Calculated properties

r2SCAN predicts that Li29Mg2O(CN2)15(NH2) (space group Cm) has a self-trapping energy of the hole polaron of 0.85 eV and a single-particle level of the hole polaron measured from the VBM of 2.12 eV. r2SCAN gives a neutral Zn vacancy in ZnSi7P2 (space group I-4m2) a change in total supercell magnetisation on introducing a vacancy of 0.00 μB. HSE06 gives Sn2MnO5 (space group P-1, triclinic) an average volume per atom of 12.3 Å^3/atom. r2SCAN gives TiC (space group P6_3/mmc, hexagonal) a net magnetic moment μ of 0.00 μB per atom. r²SCAN+rVV10 predicts that V5Ag8Na2Rb3Cs2O20 (space group I222, orthorhombic) has an E_form of -1.80 eV per atom. r²SCAN+rVV10 gives ordered MgTe0.75Se0.25 (space group P-4m2, tetragonal) an average volume per atom of 31.4 Å^3/atom. r2SCAN predicts that ZrTmGe4 (space group Amm2, orthorhombic) (remark: 4f moments left out) has a net magnetic moment μ of 0.00 μB per atom. r2SCAN predicts that Cu2LiAsS4(101) surface (space group I-4, tetragonal) (remark: may be polar) has a surface energy γ of 0.62 J/m^2. r2SCAN predicts that Sn2Zn3Ge5P6 (space group I-43m, cubic) has an average volume per atom of 22.0 Å^3/atom. r²SCAN+U gives Mg5NiPt2O8 (space group P4/mmm) a net magnetic moment μ of 0.00 μB per atom. an optimally tuned hybrid (PBE-based, with a spin-orbit correction) gives Cd2Ca6As2S5 (space group R-3m, rhombohedral) a computed smallest vertical gap minus fundamental gap at the optimally tuned hybrid level of 0.51 eV. r²SCAN+rVV10 gives Ge2MoO6(20-1) surface (space group C2/m, monoclinic) a surface energy γ of 1.37 J/m^2. HSEsol gives BeZnSe2 (space group Pmc2_1, orthorhombic) a computed VBM–CBM gap of 3.28 eV. r2SCAN predicts that Hf2Sc2GeSi2Se (space group Cmcm, orthorhombic) has a net magnetic moment μ of 0.00 μB per atom. r2SCAN gives the H interstitial in Ta2ZrC3 (space group P-3m1, trigonal) a single-atom hydrogen binding energy in the host of -1.55 eV, a relaxation volume Ω_rel of an interstitial hydrogen atom of 2.7 Å³ and a change in the cell's net magnetic moment due to a single hydrogen interstitial of 0.00 μB. r²SCAN+rVV10 predicts that the (001) surface of LaI2Cl (space group P21/m) has a surface energy γ of 0.21 J/m^2. r2SCAN predicts that TaFeIr2Al2 (space group P-3m1) has a shear modulus of 78 GPa and an elastic modulus of 211 GPa. RPBE predicts that CrB-type NiB(010) surface (spin-unpolarized) has a surface energy γ of 1.59 J/m^2. r2SCAN gives Nb12Ta6LiC15S6 (space group P31m, trigonal) an elastic modulus of 203 GPa. r2SCAN gives Ta3HfIn3Ba5O18 (space group P3m1, trigonal) a computed smallest direct band-gap energy Eg,dir of 3.13 eV. r²SCAN+rVV10 predicts that SnLi2Te3 (space group C2/m, monoclinic) has a bulk elastic modulus of 28 GPa. the study of doping limits (r²SCAN+rVV10, against HSE06's band edges) gives ordered Mg0.2Hg0.8S (space group I-4m2, tetragonal) an EC − EF at the n-type doping limit of -0.61 eV, a p-type doping limit above the VBM of 0.14 eV and a higher of the two doping limits, each measured into the gap from its band edge of 0.14 eV. r2SCAN gives Nb5Ge4 (space group Pnma, orthorhombic) an average volume per atom of 16.8 Å^3/atom. r2SCAN predicts that SrLi2Br4(100) surface (space group C2/m, monoclinic) has an ionization potential of 7.42 eV. r²SCAN+rVV10 gives VTe (space group P4/nmm, tetragonal) a bulk elastic modulus of 26 GPa. HSE06 gives Li12SbAs3 (space group Pm-3m) a ρ_calc of 2.99 g/cc. an optimally tuned hybrid (PBE-based, with a spin-orbit correction) predicts that HfCuRbSeS2 (space group Cmcm, orthorhombic) has a computed smallest vertical gap minus fundamental gap at the optimally tuned hybrid level of 0.00 eV. r2SCAN predicts that Ca4Ge3SiB8O24 (space group P-1, triclinic) has a shear modulus of 77 GPa and an elastic modulus of 196 GPa. r2SCAN predicts that Ir3O7 (space group C2/c, monoclinic) has a bulk elastic modulus of 218 GPa. r²SCAN+rVV10 predicts that AlGeAsO6 (space group P42nm) has a bulk elastic modulus of 253 GPa. r2SCAN predicts that Ta2Ca4O9 (space group P3c1, trigonal) has a bulk elastic modulus of 139 GPa. r2SCAN gives Sr3Ca4O9 (space group I4/mmm, tetragonal) a ρ_calc of 4.09 g/cc, a signed distance to the hull of all other phases (positive above) of 43 meV atom⁻¹ and a cohesive energy of 5.17 eV per atom.